Calculations on the point defect V_Ba (q = 0) (site 1 of 2) in Ba3Nb2TiO9 in No. 164 (30-atom cell) with HSE06 yield a mean density of states in a window of roughly ±0.4 eV centred on EF of 0.161 states/eV per atom. With HSE12s, we obtain for the point defect Be_Pd (next to 2 Pd and 8 Ti) in Ti3Pd5 in No. 123 (5% Be) a mean density of states in a window of roughly ±0.4 eV centred on EF of 0.483 states/eV per atom. With r²SCAN+SOC, we obtain for Zr7C3N4 in No. 12 a mean density of states in a window of roughly ±0.4 eV centred on EF of 0.252 states/eV per atom. Calculations on Ba2Y4Se3S3 in No. 12 with PBEsol yield a mean density of states in a window of roughly ±0.4 eV centred on EF of 0.386 states/eV per atom and an excess enthalpy over a mechanical mixture of P-3m1 BaY2S3 and P-3m1 BaY2Se3 of 13.55 meV/atom. With r²SCAN+D3(BJ), we obtain for a vanadium-on-W substitution (site 2 of 3) in W3ReS2Se6 in No. 6 (1 in 6) a mean density of states in a window of roughly ±0.4 eV centred on EF of 0.272 states/eV per atom. With HSE06, we obtain for Hf substituting for V in VRh in P4/mmm (1 in 16) a mean density of states in a window of roughly ±0.4 eV centred on EF of 0.750 states/eV per atom. With HSE06, we obtain for the point defect K_La in La2AuZnSi2 in No. 187 (1 in 8) a mean density of states in a window of roughly ±0.4 eV centred on EF of 0.389 states/eV per atom. With WC, we obtain for Heusler VNi2Ga a mean density of states in a window of roughly ±0.4 eV centred on EF of 1.038 states/eV per atom. With r²SCAN-L, we obtain for the point defect Si_B (q = 0) (9-fold site) in Fe6B2Si in No. 71 (36-atom cell) a mean density of states in a window of roughly ±0.4 eV centred on EF of 0.786 states/eV per atom, a spin polarisation near the Fermi level of -28.20 %, a total magnetic moment per cell of 39.17 Bohr magnetons and a maximum site-projected spin moment of 2.054 Bohr magnetons. Calculations on Ta4CN3 in No. 187 with PBEsol yield a mean density of states in a window of roughly ±0.4 eV centred on EF of 0.351 states/eV per atom. Calculations on NbTi2C3 in P-3m1 with r2SCAN yield a mean density of states in a window of roughly ±0.4 eV centred on EF of 0.256 states/eV per atom. With HSE06, we obtain for the point defect Mo_Nb (6-fold site) in Nb3B2 in No. 127 (1 in 18) a mean density of states in a window of roughly ±0.4 eV centred on EF of 0.229 states/eV per atom.